- interstitial H at the Σ7 (321)[-111] symmetric tilt grain boundary in CsCl-type NiAl, one solute atom per 0.92 nm²: PBEsol (remark: not checked against measurements) segregation energy at the most stable site, relative to an interstitial site in bulk NiAl (negative = favourable) -0.51 eV
- (0001) face of SiC (4H polytype) in which every outermost silicon atom carries one hydrogen atom, surface Si atom (bonded to 3 C, and to Hf of the adsorbate; 0.1 Å above the adsorbate-free surface's top heavy atom) beside the adsorbed product of the step Si-H* + HfCl4 → Si-HfCl3* + HCl, adsorbate coverage of 1.02 per nm²: r²SCAN ΔSCF on r²SCAN+rVV10 geometries (remark: its lab check passed, but had no case like this; the product may have lower forms) binding energy Eb of the silicon 2p3/2 level with respect to the vacuum level of the surface without adsorbates (calibrated to one measured line) 104.87 eV, Si 2p3/2 BE shift from the substrate signal -0.76 eV, initial-state Si 2p3/2 chemical shift referenced to the substrate signal -0.57 eV, final-state (screening) contribution to the Si 2p3/2 binding energy shift from the substrate line -0.19 eV
- Ge4Se3S (P-1), C on Se's site, an ordered alloy, on the 2i site with 3 Ge neighbours at a mean 2.57 Å: HSE06 shortest C–Ge bond length, q = 0 1.81 angstrom, C off-site displacement, q = 0 0.50 angstrom, shortest C–Ge bond length, q = -1 1.99 angstrom, C off-site displacement, q = -1 0.33 angstrom, shortest C–Ge bond length, q = -2 2.02 angstrom, C off-site displacement, q = -2 0.33 angstrom
- diamond cubic Si (Fd-3m), Ge on a lattice site, chemical potentials referenced to the elemental phases: r²SCAN with HSE06 band edges (remark: not checked against measurements) defect formation enthalpy with the Fermi energy at midgap 0.04 eV, stable charge state q at midgap EF 0.00 e
- In-substituted wurtzite GaN (8.33% cation-site substitution), (0001) film, +2% biaxial strain, one Ga44In4N48 SQS: LDA (remark: not checked against measurements) κ⊥ (static, perpendicular to c, fixed strain) 10.68, low-frequency dielectric constant for E ∥ c, clamped cell 11.36
- clean TiN(100) surface, MoOCl4 adsorbed on a full inhibitor layer of bis(dimethylamino)dimethylsilane (bound by SiMe2(NMe2)2 → SiC4H12N* + C2H6N*; 1.1 per nm²), 1.78 nm² periodic slab, gas held at 10 Pa: transition-state theory on rev-vdW-DF2//r²SCAN+rVV10 (remark: not checked against measurements; with estimated vibrations) lg θeq for molecular adsorption at 400 °C, with no reactions considered 0.0
- perovskite-type GdAlO3, Pnma, relaxed to zero stress, pseudocubic a ≤ b ≤ c, monodomain, T = 0 K, strain held fixed: PBEsol lowest principal value of the static dielectric constant κ 16.8, intermediate principal value of the static permittivity tensor 17.4, static dielectric constant κ along the highest-permittivity principal axis 18.3
- the gas-phase dissociation GaMe3(NCMe) → GaMe2(NCMe) + CH3, NCMe: acetonitrile: r²SCAN-D4//ωB97X-D3(BJ) (remark: not checked against measurements) bond dissociation energy (BDE) at 0 K 3.01 eV
- gas-phase reaction TeH(CF3) → TeH + CF3: ωB97M-V//PBE0-D3(BJ) (remark: spin-orbit coupling is treated only roughly) bond dissociation enthalpy (BDE) at 298 K 212.9 kJ/mol, ΔG (298 K, 1 bar) 170 kJ/mol, ΔG (500 K, 1 bar) 141 kJ/mol, ΔG (700 K, 1 bar) 113 kJ/mol
- the reaction CH2CHC* → CHCHC* + H* on Si-terminated C49-TiSi2(021) (axes a < c < b): rev-vdW-DF2 C–H distance in the transition state, breaking bond 1.55 angstrom, abs(ν_imag) at the TS, rigid slab 1035 1/cm, net charge on the adsorbate at the saddle point (Bader partitioning) -2.11 e, zero-point energy contribution to the forward activation barrier -0.16 eV
- O loss from MoO2Cl2* to form MoOCl2* and O* on the Si-terminated (112) facet of tetragonal-phase MoSi2 already carrying 16.9 Si adatoms per nm², slab area 1.24 × 10⁻¹⁴ cm² per cell: RPBE//rev-vdW-DF2 (remark: the surface itself rearranges; the layer rearranges into a lower form than its reference; the layer has a lower arrangement that the search missed; the saddle has no imaginary mode on a rigid slab; counts from the reactant's rearranged layer; the top may be too high, as its layer is in a higher form than the reactant's; the saddle is mainly another motion than the bond's breaking; further bonds break past the saddle) reaction barrier measured from the adsorbed reactant 0.52 eV
- zinc-blende AlP (F-43m), Sb on Al's site, neutral, 1e20 defects/cm³: HSE06 (partly with r²SCAN force constants) + T-matrix and Boltzmann transport (remark: the same calculation in r2SCAN missed its lab check; from a small supercell, whose images affect the defect strongly; rough, as an atom is too loosely held to be harmonic; the force constants are rough) κL (300 K, defect mass perturbation only) 46.2 W m-1 K-1, phonon thermal conductivity at 300 K with defect-induced force-constant changes but no mass difference 36.0 W m-1 K-1
- pristine Mo(110), Mo(CO)6 adsorbed on a full inhibitor layer of benzotriazole (bound by benzotriazole → C6H5N3*; 2.0 per nm²), less one molecule per cell,, 1.54 nm² of surface per supercell: r²SCAN+rVV10 (remark: the adsorbed molecule has taken so much charge that it has all but reacted) nearest-neighbour distance from the molecule's C to surface Mo 2.12 angstrom, height of the precursor Mo atom above the topmost heavy atom of the undisturbed layer 0.1 angstrom, adsorbate net charge from Bader analysis -3.34 e
- reaction Ta(N(CH3)2)2(NH)* → Ta(N(CH3)2)2* + NH* on N-terminated ε-TaN(10-11): optB88-vdW//rev-vdW-DF2 (remark: this method puts whole depositions too far uphill) reaction energy E_rxn, non-interacting separate adsorbates 0.53 eV
- polar Pca2₁ phase of ZrO2 with 12.5 cat.% Al and 12.5 cat.% Ta, fully relaxed, single Zr24Al4Ta4O64 SQS: LDA direction-averaged clamped-strain static permittivity 26.3, static dielectric tensor component ε11 at fixed strain, with 1 along the long axis a 20.6, low-frequency dielectric constant along [010], clamped cell 28.4, static relative permittivity εr along the polar c-axis at constant strain 29.9
- amorphous Al2O3 on amorphous InGaZnO4, O atom (bonded to 1 H at 0.98 Å, 1 Al at 1.94 Å and 1 Ga at 1.94 Å; bonded to the added H; 0.9 Å into the amorphous InGaZnO4 from the interface) at a Ga vacancy with added 2 H (charge -1; 2.0 Å into the amorphous InGaZnO4 from the interface) in a stack: r²SCAN ΔSCF on HSE06 geometries (remark: atoms' shifts narrowly missed their lab check; one small model of the interface; includes a wider rearrangement of the stack; a lower structure may be missing) ΔBE(O 1s) vs. the interior mean of defect-free amorphous InGaZnO4 0.73 eV